DFT results

CGe8Si3 in P3m1, trigonal was studied in PET-OMAD-S (machine-learned potential), where its bulk modulus equals 78 GPa.
Within Stillinger-Weber (force field), ordered CdSe0.2Te0.8 in R3m, rhombohedral is found to have a bulk modulus of 45 GPa.
HgCd4SeTe4 in R3m, rhombohedral was studied in Stillinger-Weber (force field), where its bulk modulus equals 45 GPa.
Mn2Ni3Y in P6/mmm, hexagonal was studied in DFT-PBEsol, where its bulk modulus equals 124 GPa.
Within DFT-HSE06, Co2CaSiGe in I4mm, tetragonal is found to have a bulk modulus of 111 GPa.
Within DFT-PBEsol, GaCsAsH in P3m1, trigonal is found to have a bulk modulus of 34 GPa.
Within DFT-PBEsol, CuAuSr2As2 in P-6m2, hexagonal is found to have a bulk modulus of 63 GPa.
Within DFT-PBEsol, Pb4Se2STe in Cmmm is found to have a bulk modulus of 52 GPa.
Co4LuSrGe4 in Cmmm, orthorhombic was studied in PET-OMat-S (machine-learned potential), where its bulk modulus equals 105 GPa.
Nb3Ti in P4/mmm, tetragonal was studied in SG4, where its bulk modulus equals 165 GPa.
Ag2MgSr in R-3m, rhombohedral was studied in MACE-MPA-0 (machine-learned potential), where its bulk modulus equals 29 GPa.
Within PET-OMat-S (machine-learned potential), ZnPt2Sc3 in P4/mmm, tetragonal is found to have a bulk modulus of 108 GPa.
PtHfSi in F-43m, cubic was studied in DFT (LDA), where its bulk modulus equals 183 GPa.
Within DFT-PBEsol, Zr3N in R-3c, rhombohedral is found to have a bulk modulus of 142 GPa.
PdMgSrSi2 in I-4m2, tetragonal was studied in PET-OMat-S (machine-learned potential), where its bulk modulus equals 71 GPa.
V3HfC4 in Pm-3m, cubic was studied in PET-OMAD-S (machine-learned potential), where its bulk modulus equals 281 GPa.
Within DFT-PBEsol, Ag3Pt5 in Cmmm, orthorhombic is found to have a bulk modulus of 214 GPa.
Within DFT-PBEsol, K4Ta3NbO12 in Im-3m is found to have a bulk modulus of 200 GPa.
TiWC2 in P-6, hexagonal was studied in DFT-PBEsol, where its bulk modulus equals 276 GPa.
InAuAgY3 in I4/mmm, tetragonal was studied in DFT-PBEsol, where its bulk modulus equals 78 GPa.
scandium oxysulfide (Sc2O2S) in C2/c, monoclinic was studied in DFT-PBEsol, where its bulk modulus equals 142 GPa.
GaLaSe2 in P21/m, monoclinic was studied in PET-OMAD-S (machine-learned potential), where its bulk modulus equals 49 GPa.
Within PET-OMAD-S (machine-learned potential), GaInZnTe4 in I-4, tetragonal is found to have a bulk modulus of 31 GPa.
HfInN2 in P4/mmm was studied in DFT-r2SCAN, where its bulk modulus equals 208 GPa.
GaKH2 in Cmcm, orthorhombic was studied in DFT-PBEsol, where its bulk modulus equals 21 GPa.
Within PET-OMAD-S (machine-learned potential), Ir3Hf2Sc in P4/mmm, tetragonal is found to have a bulk modulus of 180 GPa.
Within DFT-PBEsol, Rb4HICl2 in Cmmm is found to have a bulk modulus of 13 GPa.
ordered Mg0.4Zn0.6 in R-3m, rhombohedral was studied in PET-OMat-S (machine-learned potential), where its bulk modulus equals 48 GPa.
Within SevenNet-l3i5 (machine-learned potential), CaSrBa2S4 in Cmmm, orthorhombic is found to have a bulk modulus of 46 GPa.
ScLu3B8 in P6/mmm, hexagonal was studied in DFT-PBEsol, where its bulk modulus equals 190 GPa.
Within DFT-HSE06, Co2NiGe2 in P3m1, trigonal is found to have a bulk modulus of 191 GPa.
Within DFT-PBEsol, ordered Sc0.5Al0.5N in P3m1, trigonal is found to have a bulk modulus of 162 GPa.